Computed values

HSE06 predicts that orthorhombic IrRhAl$_2$ (Cmme) has a calculated band gap of 0.00 eV.
r²SCAN predicts that normal spinel Mg$_2$SnO$_4$ (Fd$\bar{3}$m) has a calculated band gap of 2.70 eV.
SevenNet-0 (machine-learned potential) gives monoclinic TiVN$_2$ (C2/m) a volume per atom of 9.2 A^3/atom.
HISS predicts that L21 TiPd$_2$In has a c$_{44}$ of 71.80 GPa and a Hill-averaged Poisson ratio of 0.385.